Computed values

Compound	Case	Method	Result
homogeneous gas reaction MoOCl4 + GeH2 → MoO(GeH2Cl)Cl3 (bond insertion)	-	ωB97X-D3(BJ)	product Mo-Cl distance for the bond that was broken 3.98 angstrom; Mayer bond index for the cleaved Mo-Cl bond in the product 0.04; newly formed Mo–Ge bond distance in the product 2.61 angstrom; Mayer bond order of the new Mo-Ge bond in the product 0.78; newly formed Ge–Cl bond distance in the product 2.16 angstrom; Mayer bond order of the new Ge-Cl bond in the product 1.00
gaseous 2-butyne	C atom (bonded to 3 H and C; one of 2 alike), isolated molecule	CCSD(T) with a fixed core hole on r2SCAN+rVV10 geometries	ΔE_B(C 1s) relative to C bound to 4 H in CH4(g) 0.57 eV